Simulation summary

## Ni₈Fe₂GdTm (space group Pmm2, #25)
PBE+U results
formation energy: -0.2 eV/atom

## Ir₂ClBr₅ (space group Amm2, #38)
r²SCAN results
electron effective mass: 1.25 m_e

## B1 InSe
LDA (VWN) results
density of states within about 0.2 eV of the Fermi level: 0.491 states/eV per atom
mean Fermi velocity: 8.632 10⁵ m/s

## W (space group I4/mmm)
PBE+rVV10L results
density of states within about 0.4 eV of the Fermi level: 0.727 states/eV per atom
highest zone-centre vibration of the computed cell: 223.8 cm⁻¹

## SnZrPbBaO₆ (space group Pmmm, #47)
PBE results
electron effective mass: 0.42 m_e

## beta-SnS, -1.2% uniaxial strain along [001]
HSE06@PBE results
theoretical smallest direct gap: 0.990 eV
lab value: unstrained SnS (α, orthorhombic): smallest direct gap = 1.3 eV

## SnGeSb₄Te₈ (space group R3̄m, #166)
LDA results
theoretical band gap: 0.2 eV

## InAlN2 (space group Pna21)
HSE06@PBE results
theoretical band gap: 2.7 eV
lab value: Al0.5In0.5N (alloy, wurtzite, P63mc): optical gap = 2.56 eV (film, sputtered on sapphire, degenerate n-type 10^20-10^21 cm-3, Burstein-Moss shifted)

## CuV2Se4 (space group Fd-3m)
LDA results
remark: not the ground state
density: 6.144 g/cm³
mean distance to the nearest neighbour: 2.342 Å
lattice constant a: 10.13 Å
mean distance from the V site to its 6 nearest neighbours: 2.481 Å

## half-Heusler NiHfSi
PBE results
electron effective mass: 0.63 m_e

## B-phase VO₂, -2% uniaxial strain along [100]
MACE-MPA-0 (machine-learned potential) results
energy relative to the unstrained cell: 2.301 meV/atom
uniaxial stress, positive in tension: -3.071 GPa

## Ba2TiSnO6 (space group P4/mmm), -2% biaxial strain in the (110) plane
LDA results
volume: 13 Å³/atom